Simulation summary

Formula; Symmetry; Case; Method; Remark; Result
diffusion of F along the W(110)–TiN(111) coincidence boundary, TiN being N-terminated; -; 14:13 supercell match, relative rotation 0.8°, with the strain (0.8% and -2.2%) applied to TiN; RPBE; "the same calculation in r2SCAN missed its lab check; an idealized interface"; "Em(F_W–V_W) along [-111] 2.50 eV; Em(F_W–V_W) along [1-12] 2.50 eV"
Si–N bond cleavage by H3PO4 together with H3O⁺ in the silicon nitride cluster model Si(OH)3-N(SiH3)2 in aqueous solution; -; extra explicit H2O: 3, etchant: 1 mol/L, preassociated, mechanism: associative; ωB97M-V/SMD//B3LYP-D4; "this method missed its lab check; ωB97M-V's Si-N barriers are far below those from measured etch rates"; "gas-phase electronic component of the free-energy barrier at 25 °C -65.6 kJ mol⁻¹; implicit solvation contribution to the free energy barrier at 25 °C 43.3 kJ mol⁻¹; ZPE correction to the activation free energy at 25 °C 18.9 kJ mol⁻¹; thermal enthalpy component of the free energy barrier at 25 °C -2.9 kJ mol⁻¹"
gas-phase protolysis Ti(CH3)2Cp2 + HI → Ti(CH3)2CpI + CpH; -; -; transition-state theory with Eckart tunneling on ωB97M-V//ωB97X-D3(BJ); this method missed its lab check on rates; "log10 k at 100 °C (high-pressure limit, k in cm³ molecule⁻¹ s⁻¹) -29.7; log10 k at 200 °C (high-pressure limit, k in cm³ molecule⁻¹ s⁻¹) -26.2; log10 k at 300 °C (high-pressure limit, k in cm³ molecule⁻¹ s⁻¹) -24.0; log10 k at 400 °C (high-pressure limit, k in cm³ molecule⁻¹ s⁻¹) -22.4"
Ga3AlP4; P-43m; Ce on Al's site, an ordered alloy; DD-RSH-CAM; not checked against measurements; only stable charge state 0.00 e
TiSi2(001) (Strukturbericht C54, clean surface); -; "surface Ti atom (bonded to 8 Si, and to Cl of the adsorbate; 0.1 Å above the adsorbate-free surface's top heavy atom; one of 2 alike) beside reacted MoOCl4 (split into Cl2Mo (on Si and Ti), O (on Si and Ti) and 2 × Cl (on Ti)), 0.64 nm⁻² coverage"; PBEsol ΔSCF on r2SCAN+rVV10 geometries; "its lab check passed, but had no case like this; the thin slab distorts; the surface is metastable, as it has a lower form; other products may be lower"; XPS chemical shift of Ti 2p3/2 from the substrate component 0.82 eV
amorphous indium-gallium oxide (1:2 In:Ga); -; O atom (bonded to 1 In and 2 Ga at 1.84 to 2.13 Å), non-defective cell, melt-quench realization 5; r2SCAN with semicore states; "such values missed their lab check; a learned potential made the glass"; electric quadrupole coupling constant C_Q of the O-17 nucleus 5.45 MHz
α-aluminum(III) oxide; -; C_Al-Y_Al, charge state +1; DFT-r2SCAN; -; "atoms-in-molecules (AIM) charge of one oxygen atom 1.1 Å from the defect's center -1.36 e; atoms-in-molecules (AIM) charge of one oxygen atom 1.8 Å from the defect's center -1.54 e; atoms-in-molecules (AIM) charge of one oxygen atom 2.0 Å from the defect's center -1.38 e; atoms-in-molecules (AIM) charge of one oxygen atom 2.3 Å from the defect's center -1.63 e; atoms-in-molecules (AIM) charge of one oxygen atom 2.5 Å from the defect's center -1.64 e; atoms-in-molecules (AIM) charge of one oxygen atom 2.7 Å from the defect's center -1.38 e"
wurtzite aluminium nitride; P6_3mc; Zn_Al-V_N, charge +1, spin 1/2, about Cs symmetry, nucleus: Al with 4 N at 1.88 to 1.91 Å, 2.99 Å from the atom with the most spin, mean of 2 alike; DFT-HSE06; the isotropic part lacks core polarization; "²⁷Al Fermi contact coupling A_iso 5.92 MHz; ²⁷Al anisotropic hyperfine constant b (A∥ = a + 2b) 0.48 MHz"
manganese substituting for aluminum at the Σ7 (321)[-111] symmetric tilt grain boundary in CsCl-type NiAl; -; area per solute atom of 0.92 nm²; DFT-PBEsol; not checked against measurements; E_seg,min (from a substitutional site in bulk NiAl, negative if bound) -0.10 eV
TiO2; P42/mnm; rutile-type structure, in tension along [100], other stresses relaxed; RPBE; -; true stress at 1% tensile strain 1.44 GPa
wurtzite zinc monoxide; -; Al_Zn-Mg_Zn, charge +1, Cs symmetry, local vibrational mode: the 6th highest of 9, in a phonon gap; DFT-r2SCAN; -; "mode kinetic energy fraction on O at 1.79 Å from the defect Al atom (lower value of 2 such neighbors) 0.03; vibration angle of the defect's Mg atom with respect to the c-axis 90 °"
wurtzite gallium mononitride; P6_3mc; Fe_Ga-Li_Ga, charge +1, spin 3, about Cs symmetry, nucleus: Ga with 4 N at 1.93 to 1.96 Å, 3.2 Å from the atom with the most spin, mean of 2 alike, the higher in isotropic coupling's size of 2 such; DFT-HSE06; "may be spin-contaminated; the isotropic part lacks core polarization"; "principal value of A(⁶⁹Ga) closest to zero 12.4 MHz; intermediate-magnitude principal value of the ⁶⁹Ga hyperfine tensor 12.7 MHz; ⁶⁹Ga A-tensor eigenvalue of largest magnitude 16.9 MHz"